Compound; Case; Method; Remark; Contribution of the assigned motion to the band [%]
α-cristobalite SiO2(101) with 4.9 single silanols per nm²; "band of the bend of CH bonded to two C and Ir (mixed with the Si-O stretch of OH bonded to Si; the 3rd highest in wavenumber of 5 such; one mode per cell) at the reacting site after the step O-H* + Ir(MeCp)(chd) → O-Ir(chd)* + MeCpH (chd = 1,3-cyclohexadiene), 1.6 nm² cell"; r2SCAN+rVV10; the product may have lower forms; 37
OH–Si(111) with one OH on every atop site; "band of the skeletal bend at Mo bonded to Cl and three O (mixed with the torsion of OH bonded to Si; 2 modes per cell) at the reacting site after the step O-H* + MoO2Cl2 → O-MoO2Cl* + HCl, 1.2 nm² per periodic cell"; r2SCAN+rVV10; "an idealized termination; the product may have lower forms"; 49